With transition-state theory on ωB97M-V//r2SCAN+rVV10 with a CCSD(T) cluster correction, we obtain for the reaction O-GaMe2* → O-Ga(CH2)* + CH4 (hydrogen transfer between ligands; following O-H* + GaMe3 → O-GaMe2* + CH4; the grafted Ga is bonded to one O and one OH of the surface) on SiO₂(101) surface (α-cristobalite) bearing 4.9 OH/nm² as single silanols (surface supercell of 1.63 nm²) (remark: not checked against measurements; a lower path may exist) a log10[k(100 °C)/s⁻¹] of -38.6, a log10[k(200 °C)/s⁻¹] of -27.6, a log10[k(300 °C)/s⁻¹] of -20.4 and a log10[k(400 °C)/s⁻¹] of -15.4.
Calculations on the reaction SiHCl3(g) → SiHCl2* + Cl* (dissociative adsorption) at neighbouring atoms of two dimers in one row (bare Ge and bare Ge) on otherwise H-saturated Si(001)(2×1) (surface supercell of 2.36 nm²) with transition-state theory on r2SCAN+rVV10 (remark: this method missed its lab check on barriers) yield a log10 k (s⁻¹) for barrier crossing from the adsorbed state, 800 °C of 10.5 and a log10 k (s⁻¹) for barrier crossing from the adsorbed state, 1000 °C of 10.7.
Calculations on the reaction Si3H8(g) → SiH(SiH3)2* + H* (dissociative adsorption) at neighbouring atoms of two dimers in one row (bare Si and bare Si) on clean Si(001)-(2×1) (surface supercell of 2.36 nm²) with transition-state theory on HSE06-D3(BJ)//r2SCAN+rVV10 (remark: r2SCAN+rVV10 missed its lab check on barriers; a barrierless path may exist; a state with two lone dangling bonds may have a lower, spin-polarized form) yield a log10 k (s⁻¹) for barrier crossing from the adsorbed state, 800 °C of 10.3 and a log10 k (s⁻¹) for barrier crossing from the adsorbed state, 1000 °C of 10.7.